compound  space group  case  method  remark  result
tetragonal tin monophosphide  -  -  LAK  not checked against measurements  areal ballistic conductance for transport normal to the (001) plane 0.202 ×10¹⁵ S/m²; areal ballistic conductance for transport normal to the (100) plane 0.769 ×10¹⁵ S/m²; areal ballistic conductance for transport normal to the (110) plane 0.670 ×10¹⁵ S/m²; areal ballistic conductance for transport normal to the (101) plane 0.654 ×10¹⁵ S/m²; areal ballistic conductance for transport normal to the (111) plane 0.624 ×10¹⁵ S/m²; orientation-averaged ballistic conductance per unit area 0.587 ×10¹⁵ S/m²
orthorhombic HfNiSi  Pnma, no. 62  r2SCAN-relaxed structure, b < a < c  DFT (PBEsol)  -  areal ballistic conductance for transport normal to the (001) plane 0.0742 ×10¹⁵ S/m²; areal ballistic conductance for transport normal to the (100) plane 0.0670 ×10¹⁵ S/m²; areal ballistic conductance for transport normal to the (010) plane 0.0800 ×10¹⁵ S/m²; areal ballistic conductance for transport normal to the (110) plane 0.0783 ×10¹⁵ S/m²; areal ballistic conductance for transport normal to the (101) plane 0.0749 ×10¹⁵ S/m²; areal ballistic conductance for transport normal to the (011) plane 0.0788 ×10¹⁵ S/m²
D024 TiPd3  P63/mmc  r2SCAN structure  r2SCAN meta-GGA  -  areal ballistic conductance for transport normal to the (0001) plane 0.251 ×10¹⁵ S/m²; areal ballistic conductance for transport normal to the (10-10) plane 0.177 ×10¹⁵ S/m²; areal ballistic conductance for transport normal to the (11-20) plane 0.179 ×10¹⁵ S/m²; areal ballistic conductance for transport normal to the (10-11) plane 0.193 ×10¹⁵ S/m²
orthorhombic LiBaGe2  Pnma, no. 62  r2SCAN-relaxed structure, b < a < c  LAK  -  areal ballistic conductance for transport normal to the (111) plane 0.215 ×10¹⁵ S/m²
YPd  Cmcm  -  DFT (PBEsol)  not checked against measurements  areal ballistic conductance for transport normal to the (111) plane 0.681 ×10¹⁵ S/m²; orientation-averaged ballistic conductance per unit area 0.614 ×10¹⁵ S/m²
tetragonal YPd2O4  I41/a, no. 88  relaxed using the r2SCAN functional  HSE06 hybrid DFT  -  areal ballistic conductance for transport normal to the (001) plane 0.0198 ×10¹⁵ S/m²; areal ballistic conductance for transport normal to the (100) plane 0.283 ×10¹⁵ S/m²; areal ballistic conductance for transport normal to the (110) plane 0.372 ×10¹⁵ S/m²; areal ballistic conductance for transport normal to the (101) plane 0.246 ×10¹⁵ S/m²; areal ballistic conductance for transport normal to the (111) plane 0.345 ×10¹⁵ S/m²
body-centered cubic wolfram  -  -  r²SCAN + spin-orbit coupling  not checked against measurements  areal ballistic conductance for transport normal to the (001) plane 0.763 ×10¹⁵ S/m²; areal ballistic conductance for transport normal to the (110) plane 0.694 ×10¹⁵ S/m²; areal ballistic conductance for transport normal to the (111) plane 0.733 ×10¹⁵ S/m²; orientation-averaged ballistic conductance per unit area 0.731 ×10¹⁵ S/m²
orthorhombic NbNiB  Cmcm, no. 63  DFT-r2SCAN optimised structure, c0 < a0 < b0  r²SCAN + spin-orbit coupling  -  areal ballistic conductance for transport normal to the (001) plane 0.501 ×10¹⁵ S/m²; areal ballistic conductance for transport normal to the (100) plane 0.551 ×10¹⁵ S/m²; areal ballistic conductance for transport normal to the (010) plane 0.287 ×10¹⁵ S/m²; areal ballistic conductance for transport normal to the (110) plane 0.544 ×10¹⁵ S/m²; areal ballistic conductance for transport normal to the (101) plane 0.521 ×10¹⁵ S/m²; areal ballistic conductance for transport normal to the (011) plane 0.492 ×10¹⁵ S/m²
Ni5Al3  Cmmm  with the a axis shorter than b  TASK  not checked against measurements  areal ballistic conductance for transport normal to the (001) plane 0.657 ×10¹⁵ S/m²; areal ballistic conductance for transport normal to the (100) plane 0.654 ×10¹⁵ S/m²; areal ballistic conductance for transport normal to the (010) plane 0.458 ×10¹⁵ S/m²; areal ballistic conductance for transport normal to the (110) plane 0.578 ×10¹⁵ S/m²; areal ballistic conductance for transport normal to the (101) plane 0.642 ×10¹⁵ S/m²; areal ballistic conductance for transport normal to the (011) plane 0.628 ×10¹⁵ S/m²
A15 V3Sb  Pm-3n, no. 223  relaxed using the r2SCAN functional  HSE06 hybrid DFT  this method found a gap on its coarse mesh, which may be false  areal ballistic conductance for transport normal to the (001) plane 0.153 ×10¹⁵ S/m²; areal ballistic conductance for transport normal to the (110) plane 0.161 ×10¹⁵ S/m²; areal ballistic conductance for transport normal to the (111) plane 0.163 ×10¹⁵ S/m²
hexagonal Lu5NiPb3  P63/mcm, no. 193  relaxed using the r2SCAN functional  DFT (PBEsol)  -  areal ballistic conductance for transport normal to the (0001) plane 0.426 ×10¹⁵ S/m²; areal ballistic conductance for transport normal to the (10-10) plane 0.288 ×10¹⁵ S/m²; areal ballistic conductance for transport normal to the (11-20) plane 0.287 ×10¹⁵ S/m²; areal ballistic conductance for transport normal to the (10-11) plane 0.375 ×10¹⁵ S/m²
orthorhombic La3Ru8B6  Fmmm, no. 69  r2SCAN-relaxed structure, a < b < c  DFT (PBEsol)  -  areal ballistic conductance for transport normal to the (001) plane 0.383 ×10¹⁵ S/m²; areal ballistic conductance for transport normal to the (100) plane 0.596 ×10¹⁵ S/m²; areal ballistic conductance for transport normal to the (010) plane 0.398 ×10¹⁵ S/m²; areal ballistic conductance for transport normal to the (110) plane 0.568 ×10¹⁵ S/m²; areal ballistic conductance for transport normal to the (101) plane 0.587 ×10¹⁵ S/m²; areal ballistic conductance for transport normal to the (011) plane 0.425 ×10¹⁵ S/m²
orthorhombic Ba2Pd  Pnma, no. 62  r2SCAN-relaxed structure, b < a < c  HSE06 hybrid DFT  -  areal ballistic conductance for transport normal to the (001) plane 0.150 ×10¹⁵ S/m²; areal ballistic conductance for transport normal to the (100) plane 0.226 ×10¹⁵ S/m²; areal ballistic conductance for transport normal to the (010) plane 0.213 ×10¹⁵ S/m²; areal ballistic conductance for transport normal to the (110) plane 0.235 ×10¹⁵ S/m²; areal ballistic conductance for transport normal to the (101) plane 0.216 ×10¹⁵ S/m²; areal ballistic conductance for transport normal to the (011) plane 0.200 ×10¹⁵ S/m²
MnP-type MoAs  Pnma  r2SCAN structure, axes b < a < c  DFT (PBEsol)  -  areal ballistic conductance for transport normal to the (111) plane 0.428 ×10¹⁵ S/m²
orthorhombic LuB2C  Pbam, no. 55  DFT-r2SCAN optimised structure, c0 < a0 < b0  LAK  -  areal ballistic conductance for transport normal to the (001) plane 0.519 ×10¹⁵ S/m²; areal ballistic conductance for transport normal to the (100) plane 0.361 ×10¹⁵ S/m²; areal ballistic conductance for transport normal to the (010) plane 0.302 ×10¹⁵ S/m²; areal ballistic conductance for transport normal to the (110) plane 0.367 ×10¹⁵ S/m²; areal ballistic conductance for transport normal to the (101) plane 0.484 ×10¹⁵ S/m²; areal ballistic conductance for transport normal to the (011) plane 0.477 ×10¹⁵ S/m²
orthorhombic La5Ni2Al3  Cmcm, no. 63  r2SCAN-optimized geometry with lattice parameters b < c < a  DFT (PBEsol)  -  areal ballistic conductance for transport normal to the (001) plane 0.289 ×10¹⁵ S/m²; areal ballistic conductance for transport normal to the (100) plane 0.257 ×10¹⁵ S/m²; areal ballistic conductance for transport normal to the (010) plane 0.242 ×10¹⁵ S/m²; areal ballistic conductance for transport normal to the (110) plane 0.247 ×10¹⁵ S/m²; areal ballistic conductance for transport normal to the (101) plane 0.284 ×10¹⁵ S/m²; areal ballistic conductance for transport normal to the (011) plane 0.259 ×10¹⁵ S/m²
C54 titanium disilicide  Fddd, no. 70  r2SCAN-relaxed structure, a < b < c  HSE06 hybrid DFT  -  areal ballistic conductance for transport normal to the (001) plane 0.522 ×10¹⁵ S/m²; areal ballistic conductance for transport normal to the (100) plane 0.644 ×10¹⁵ S/m²; areal ballistic conductance for transport normal to the (010) plane 0.578 ×10¹⁵ S/m²; areal ballistic conductance for transport normal to the (110) plane 0.632 ×10¹⁵ S/m²; areal ballistic conductance for transport normal to the (101) plane 0.619 ×10¹⁵ S/m²; areal ballistic conductance for transport normal to the (011) plane 0.598 ×10¹⁵ S/m²
orthorhombic V2B3  Cmcm, no. 63  -  LAK  not checked against measurements  areal ballistic conductance for transport normal to the (001) plane 0.862 ×10¹⁵ S/m²; areal ballistic conductance for transport normal to the (100) plane 0.751 ×10¹⁵ S/m²; areal ballistic conductance for transport normal to the (010) plane 0.618 ×10¹⁵ S/m²; areal ballistic conductance for transport normal to the (110) plane 0.748 ×10¹⁵ S/m²; areal ballistic conductance for transport normal to the (101) plane 0.769 ×10¹⁵ S/m²; areal ballistic conductance for transport normal to the (011) plane 0.858 ×10¹⁵ S/m²
orthorhombic K3Au5In  Imma, no. 74  structure optimized with r2SCAN, axes chosen so that b > c > a  r2SCAN meta-GGA  -  areal ballistic conductance for transport normal to the (111) plane 0.218 ×10¹⁵ S/m²
W2NiB2  Immm  r2SCAN structure, axes a < b < c  LAK  -  areal ballistic conductance for transport normal to the (001) plane 0.420 ×10¹⁵ S/m²; areal ballistic conductance for transport normal to the (100) plane 0.415 ×10¹⁵ S/m²; areal ballistic conductance for transport normal to the (010) plane 0.416 ×10¹⁵ S/m²; areal ballistic conductance for transport normal to the (110) plane 0.423 ×10¹⁵ S/m²; areal ballistic conductance for transport normal to the (101) plane 0.416 ×10¹⁵ S/m²; areal ballistic conductance for transport normal to the (011) plane 0.415 ×10¹⁵ S/m²
antifluorite Rh2As  -  relaxed using the r2SCAN functional  LAK  -  areal ballistic conductance for transport normal to the (001) plane 0.749 ×10¹⁵ S/m²; areal ballistic conductance for transport normal to the (110) plane 0.711 ×10¹⁵ S/m²; areal ballistic conductance for transport normal to the (111) plane 0.724 ×10¹⁵ S/m²
orthorhombic Sc3Ni4Si4  Immm, no. 71  r2SCAN-relaxed structure, a < b < c  DFT (PBEsol)  -  areal ballistic conductance for transport normal to the (111) plane 0.403 ×10¹⁵ S/m²
tetragonal Lu2Ni2In  P4/mbm, no. 127  relaxed using the r2SCAN functional  r²SCAN + spin-orbit coupling  -  areal ballistic conductance for transport normal to the (001) plane 0.490 ×10¹⁵ S/m²; areal ballistic conductance for transport normal to the (100) plane 0.373 ×10¹⁵ S/m²; areal ballistic conductance for transport normal to the (110) plane 0.395 ×10¹⁵ S/m²; areal ballistic conductance for transport normal to the (101) plane 0.503 ×10¹⁵ S/m²; areal ballistic conductance for transport normal to the (111) plane 0.509 ×10¹⁵ S/m²
Ca4Ni4Ge3  Cmcm  r2SCAN structure, axes a < b < c  DFT (PBEsol)  -  areal ballistic conductance for transport normal to the (111) plane 0.489 ×10¹⁵ S/m²
ZrAs  Fm-3m  r2SCAN structure  LAK  the lattice has imaginary phonons at 295 K in one or more functionals  areal ballistic conductance for transport normal to the (001) plane 0.638 ×10¹⁵ S/m²; areal ballistic conductance for transport normal to the (110) plane 0.731 ×10¹⁵ S/m²; areal ballistic conductance for transport normal to the (111) plane 0.775 ×10¹⁵ S/m²
Ta2Se8I  I422  r2SCAN structure  LAK  without dispersion, so weakly bound layers or chains may lie too far apart  areal ballistic conductance for transport normal to the (001) plane 0.126 ×10¹⁵ S/m²; areal ballistic conductance for transport normal to the (100) plane 0.0101 ×10¹⁵ S/m²; areal ballistic conductance for transport normal to the (110) plane 0.0113 ×10¹⁵ S/m²; areal ballistic conductance for transport normal to the (101) plane 0.0756 ×10¹⁵ S/m²; areal ballistic conductance for transport normal to the (111) plane 0.0591 ×10¹⁵ S/m²
Cu2As  P4/nmm  -  r2SCAN meta-GGA  not checked against measurements  areal ballistic conductance for transport normal to the (001) plane 0.611 ×10¹⁵ S/m²; areal ballistic conductance for transport normal to the (100) plane 0.776 ×10¹⁵ S/m²; areal ballistic conductance for transport normal to the (110) plane 0.772 ×10¹⁵ S/m²; areal ballistic conductance for transport normal to the (101) plane 0.723 ×10¹⁵ S/m²; areal ballistic conductance for transport normal to the (111) plane 0.746 ×10¹⁵ S/m²; orientation-averaged ballistic conductance per unit area 0.724 ×10¹⁵ S/m²
Rh  Fm-3m  r2SCAN structure  LAK  -  areal ballistic conductance for transport normal to the (001) plane 2.40 ×10¹⁵ S/m²; areal ballistic conductance for transport normal to the (110) plane 2.34 ×10¹⁵ S/m²; areal ballistic conductance for transport normal to the (111) plane 2.23 ×10¹⁵ S/m²
hexagonal KAu4In6  P-6m2, no. 187  relaxed using the r2SCAN functional  r²SCAN + spin-orbit coupling  -  areal ballistic conductance for transport normal to the (0001) plane 0.471 ×10¹⁵ S/m²; areal ballistic conductance for transport normal to the (10-10) plane 0.340 ×10¹⁵ S/m²; areal ballistic conductance for transport normal to the (11-20) plane 0.344 ×10¹⁵ S/m²; areal ballistic conductance for transport normal to the (10-11) plane 0.447 ×10¹⁵ S/m²
tetragonal HfCuSiAs  P4/nmm, no. 129  relaxed using the r2SCAN functional  r2SCAN meta-GGA  -  areal ballistic conductance for transport normal to the (001) plane 0.133 ×10¹⁵ S/m²; areal ballistic conductance for transport normal to the (100) plane 0.313 ×10¹⁵ S/m²; areal ballistic conductance for transport normal to the (110) plane 0.274 ×10¹⁵ S/m²; areal ballistic conductance for transport normal to the (101) plane 0.298 ×10¹⁵ S/m²; areal ballistic conductance for transport normal to the (111) plane 0.267 ×10¹⁵ S/m²
orthorhombic CaPdIn  Pnma, no. 62  r2SCAN-relaxed structure, b < a < c  LAK  -  areal ballistic conductance for transport normal to the (111) plane 0.509 ×10¹⁵ S/m²
orthorhombic Y3Ag3Ga8  Immm, no. 71  r2SCAN-relaxed structure, a < b < c  r²SCAN + spin-orbit coupling  -  areal ballistic conductance for transport normal to the (111) plane 0.240 ×10¹⁵ S/m²